| crystal | symmetry | case | method | remark | result |
|---|---|---|---|---|---|
| monoclinic In₂Ga₂N₃As (010) surface | Cm | 8.5 Å thick film | r2SCAN meta-GGA | - | E_vac − E_CBM 4.5 eV |
| Zr₆PdSe₂ | - | slab cut parallel to the (101̄0) plane, thickness ≈ 13 Å, indices referred to the ordered cell | DFT (PBEsol) | - | unit-cell edge length a 3.653 Å; b lattice parameter 7.445 Å; mean nearest-neighbour (NN) spacing 2.732 Å; vertical distance between the top and bottom atoms 11.20 Å |
| monoclinic Y₂Cu₂O₅ (010) surface | C2/m | 3.9 Å thick film | HISS | - | calculated energy gap 0.6 eV |
| monoclinic TiVSn₂S₈ | P2/m | nanosheet, 2-layer-thick film | TM | doubtful: the cells may differ in a second way, such as a distortion that only some of them made, so their differences needn't come from the stated change | E_vac − EF 6.0 eV |
| monoclinic ordered In₀.₅Ga₀.₅S₀.₅Se₀.₅ (100) surface | P2/m | 9.4 Å thick film | r2SCAN meta-GGA | - | surface energy σ 0.4 J/m² |
| W2RhAl5 | P4/mmm | neutral Al-on-Rh antisite, 32-atom cell | MS-PBEl | - | electronic density of states near the Fermi level (within about 0.4 eV) 0.501 states/eV per atom |
| BiNiF6 | R-3 | Mn substituting for Ni, 1 in 4 | DFT (PBEsol) | doubtful | total magnetic moment per cell 7.017 μB |
| MnIr4 | I4/m | (001) surface, 5.7 Å film | BLYP | not the ground state | electronic density of states near the Fermi level (within about 0.2 eV) 1.339 states/eV per atom; spin polarisation near the Fermi level 11.78 %; max. atomic spin moment ms 3.697 μB |